Computed values

Formula  Space group  Method  Result
FeZn$_2$  #63  DFT (r2SCAN)  Wulff shape elongation 1.07; flatness of the equilibrium crystal shape 1.15; percentage area of the main crystallographic form in the equilibrium habit 25 %; surface energy weighted by Wulff facet area fractions 1.359 J m-2; formation energy E$_f$ of 5 nm NPs 0.122 eV/atom; sphericity (Wulff construction) 0.93
La$_2$ZrN$_3$  #71  DFT (r2SCAN)  Wulff shape elongation 1.01; flatness of the equilibrium crystal shape 1.056; percentage area of the main crystallographic form in the equilibrium habit 56 %; surface energy weighted by Wulff facet area fractions 0.80 J m-2; formation energy E$_f$ of 5 nm NPs -1.502 eV/atom; sphericity (Wulff construction) 0.84
SrNiGa$_3$  #107  DFT (r2SCAN)  Wulff shape elongation 1; flatness of the equilibrium crystal shape 1; percentage area of the main crystallographic form in the equilibrium habit 48 %; surface energy weighted by Wulff facet area fractions 0.97 J m-2; formation energy E$_f$ of 5 nm NPs -0.315 eV/atom; sphericity (Wulff construction) 0.96
BaSiTeO6  P312  DFT (r2SCAN)  Wulff shape elongation 1; flatness of the equilibrium crystal shape 1.16; surface energy weighted by Wulff facet area fractions 0.89 J m-2; formation energy E$_f$ of 5 nm NPs -2.186 eV/atom
W2Mo3Si3  Ibam  DFT (r2SCAN)  Wulff shape elongation 1.05; flatness of the equilibrium crystal shape 1.035; surface energy weighted by Wulff facet area fractions 2.50 J m-2; formation energy E$_f$ of 5 nm NPs -0.031 eV/atom; sphericity (Wulff construction) 0.97
ZrOsAl  #38  DFT (r2SCAN)  Wulff shape elongation 1.02; flatness of the equilibrium crystal shape 1.12; surface energy weighted by Wulff facet area fractions 2.13 J m-2; formation energy E$_f$ of 5 nm NPs -0.289 eV/atom; sphericity (Wulff construction) 0.97
LiLa4RhO8  Cmmm  DFT (r2SCAN)  Wulff shape elongation 1.04; flatness of the equilibrium crystal shape 1.27; percentage area of the main crystallographic form in the equilibrium habit 85 %; surface energy weighted by Wulff facet area fractions 0.784 J m-2; formation energy E$_f$ of 5 nm NPs -2.926 eV/atom; sphericity (Wulff construction) 0.88
Hf$_3$SiC$_2$  #194  DFT (r2SCAN)  Wulff shape elongation 1.24; flatness of the equilibrium crystal shape 1; percentage area of the main crystallographic form in the equilibrium habit 48.9 %; surface energy weighted by Wulff facet area fractions 2.29 J m-2; formation energy E$_f$ of 5 nm NPs -0.682 eV/atom; sphericity (Wulff construction) 0.93